DFT results

Compound, Symmetry, System, Method, Remark, Conduction-band effective mass [m_0], expt.
IrPTe, P2₁/c, -, mBEEF, -, 0.69, -
In₂SnI₆, R3, -, SCAN+rVV10, -, 0.46, -
CdZn3O4, P-4m2, -, DFT-HSE06, -, 0.22, -
C₄H₅N₃O₂, P1, -, r²SCAN+D3(BJ)-ATM, doubtful, 2.70, -
lead hafnium oxide, Amm2, constrained to the PbTiO₃ lattice, DFT-PBEsol, -, 0.28, -
ordered Cs₀.₅Na₀.₅O, C2/c, -, DFT (LDA), -, 0.72, -
C₅N₄, R3c, shear strain of +2.25% between the [11̄00] and [112̄0] directions, mBJ, -, 4.28, -
SiO2, P1, -, DFT-HSE06, -, 0.58, "SiO2 (amorphous): electron mass 0.5 m_e (film, tunnelling effective mass, thermally grown thin oxide, Fowler-Nordheim tunnelling)"